Al₂O₃ covered by Mg₃Pt
functional: r2SCAN meta-GGA
remark: a learned potential made the glass
vacuum work function of the electrode cleaved from the insulator: 3.37 eV

HfO₂ covered by Mg₃Sr
functional: r2SCAN meta-GGA
remark: a learned potential made the glass
vacuum work function of the electrode cleaved from the insulator: 2.81 eV